First-principles data

[r²SCAN+rVV10] amorphous HfO2 film surface with an areal OH density of 6.7/nm², reaction O-H* + Si2H6 → O-SiH2(SiH3)* + H2, 1.19 nm² cell (remark: one patch of a glass that a learned potential made): length of the new Si-O bond in the product = 1.68 Å